First-principles data

Q: What does GGA-PBEsol give for CsInSn2Te6 in P1?
A: The ρ is 5.44 g/cm³.

Q: What does r²SCAN+rVV10 give for Bi2InTe3Cl3 in Cm, No. 8?
A: The ρ is 5.62 g/cm³, the energy relative to competing phases is 56 meV/atom and the crystal binding energy relative to isolated atoms is 2.87 eV atom⁻¹.

Q: What does GGA-PBE give for gamma-tellurium(IV) oxide in P2_12_12_1, No. 19?
A: The ρ is 5.18 g/cm³, the energy relative to competing phases is 10 meV/atom and the crystal binding energy relative to isolated atoms is 3.86 eV atom⁻¹.
In experiments on TeO2 (P41212), the cohesive energy is 3.57 eV per atom (heats of formation). In experiments on TeO2 (tetragonal 422, P41212), the density is 5990 kg/m³.

Q: What does rev-vdW-DF2 give for GeH3I in Cmc2_1, No. 36?
A: The ρ is 3.38 g/cm³ and the energy relative to competing phases is 125 meV/atom.

Task: estimate the r2SCAN meta-GGA result for the lithium europium niobium nitride Li4EuNbN4 in P2/m, No. 10.
Answer: ρ 5.18 g/cm³ and crystal binding energy relative to isolated atoms 4.32 eV atom⁻¹

Q: What does r2SCAN meta-GGA give for the Mn-Ir-Pt compound Mn2IrPt in P4/mmm, No. 123?
A: The ρ is 14.59 g/cm³, the energy relative to competing phases is 48 meV/atom, the crystal binding energy relative to isolated atoms is 5.38 eV atom⁻¹ and the electronic density of states at the Fermi level N(EF) is 0.78 per eV per atom.

Task: estimate the r²SCAN+rVV10 result for perovskite bismuth indate in Pna2_1, No. 33.
Answer: ρ 8.87 g/cm³, energy relative to competing phases 20 meV/atom and crystal binding energy relative to isolated atoms 4.36 eV atom⁻¹

Task: estimate the r2SCAN meta-GGA result for ScRhAs in P-62m.
Answer: ρ 7.55 g/cm³, crystal binding energy relative to isolated atoms 5.32 eV atom⁻¹ and electronic density of states at the Fermi level N(EF) 0.66 per eV per atom

Task: estimate the r2SCAN meta-GGA result for the Ta-Au-Zn compound TaAuZn in F-43m, No. 216.
Answer: ρ 13.17 g/cm³, energy relative to competing phases 289 meV/atom and crystal binding energy relative to isolated atoms 4.19 eV atom⁻¹

Q: What does r2SCAN meta-GGA give for the Th-Ni-Pt compound Th2NiPt in Amm2, No. 38?
A: The ρ is 12.74 g/cm³, the energy relative to competing phases is 24 meV/atom, the crystal binding energy relative to isolated atoms is 6.38 eV atom⁻¹ and the electronic density of states at the Fermi level N(EF) is 0.66 per eV per atom.

Q: What does r2SCAN meta-GGA give for zinc hexathiohypodiphosphate in C2/m, No. 12?
A: The ρ is 3.08 g/cm³, the energy relative to competing phases is 11 meV/atom and the crystal binding energy relative to isolated atoms is 3.27 eV atom⁻¹.
Measurements on it find a density of 3.24 g/cm³ (monoclinic, calculated from lattice parameters, X-ray).

Q: What does r²SCAN+rVV10 give for Re(PO4)F in P-1, No. 2?
A: The ρ is 5.72 g/cm³, the energy relative to competing phases is 64 meV/atom and the crystal binding energy relative to isolated atoms is 5.46 eV atom⁻¹.

Task: estimate the r²SCAN+U result for TlFeO2 in I-42d.
Answer: ρ 7.32 g/cm³

Task: estimate the GGA-PBE result for pyrite-type zinc diselenide.
Answer: ρ 5.76 g/cm³, energy relative to competing phases 147 meV/atom and crystal binding energy relative to isolated atoms 2.45 eV atom⁻¹

Q: What does r2SCAN meta-GGA give for MnRe2O8 in P-3m1?
A: The ρ is 4.98 g/cm³, the energy relative to competing phases is -17 meV/atom and the crystal binding energy relative to isolated atoms is 5.58 eV atom⁻¹.
When MnRe2O8 (phase not stated) is measured, the density is 5.12 g/cm³.

Task: estimate the r2SCAN meta-GGA result for the cesium thallium indium fluoride Cs2TlInF6 in Fm-3m, No. 225.
Answer: ρ 5.49 g/cm³, energy relative to competing phases -8 meV/atom and crystal binding energy relative to isolated atoms 3.88 eV atom⁻¹

Task: estimate the GGA-PBEsol result for tetragonal spinel Cu2GeO4.
Answer: ρ 5.74 g/cm³

Task: estimate the r2SCAN meta-GGA result for KAlSiS4 in P4/nbm.
Answer: ρ 2.03 g/cm³ and crystal binding energy relative to isolated atoms 4.22 eV atom⁻¹

Task: estimate the r²SCAN+D4 result for nitrogen(IV) oxide in P6_3mc, No. 186.
Answer: ρ 1.97 g/cm³ and energy relative to competing phases 110 meV/atom
In the lab, NO2 (solid, Im-3) shows a density of 1.979 g/cm³ (78 K).

Q: What does r2SCAN meta-GGA give for zinc pyroarsenate in C2/m, No. 12?
A: The ρ is 4.99 g/cm³, the energy relative to competing phases is 10 meV/atom and the crystal binding energy relative to isolated atoms is 4.07 eV atom⁻¹.

Q: What does r2SCAN meta-GGA give for HgAsO3 in P-31m?
A: The ρ is 6.84 g/cm³, the energy relative to competing phases is -24 meV/atom and the crystal binding energy relative to isolated atoms is 3.43 eV atom⁻¹.

Q: What does r2SCAN meta-GGA give for the iron aluminum oxide Fe3AlO6 in R-3, No. 148?
A: The ρ is 5.00 g/cm³, the energy relative to competing phases is 33 meV/atom and the crystal binding energy relative to isolated atoms is 5.52 eV atom⁻¹.

Q: What does GGA-PBE give for the Li-Pd-Bi compound Li2PdBi in F-43m, No. 216?
A: The ρ is 7.69 g/cm³, the crystal binding energy relative to isolated atoms is 2.89 eV atom⁻¹ and the electronic density of states at the Fermi level N(EF) is 0.33 per eV per atom.

Q: What does r2SCAN meta-GGA give for Y2AsO2 in P-3m1, No. 164?
A: The ρ is 5.37 g/cm³, the energy relative to competing phases is 111 meV/atom, the crystal binding energy relative to isolated atoms is 6.31 eV atom⁻¹ and the electronic density of states at the Fermi level N(EF) is 0.32 per eV per atom.